## alpha-Al2O3 [R-3c], C on O's site, charge +1, spin 1/2, about C1 symmetry, nucleus: O with 4 Al at 1.84 to 2.17 Å, 2.51 Å from the atom with the most spin
HSE06 hybrid DFT results
remark: this charge is never the stable one
p-orbital spin population in the atom's PAW sphere: 0.045 electrons